DFT results

When lead zirconium oxide (space group R-3c) (with the lattice vectors of BaZrO<sub>3</sub>) is calculated with HSE06, the ⟨d⟩ from the Pb site to its 12 NNs is 2.975 Å.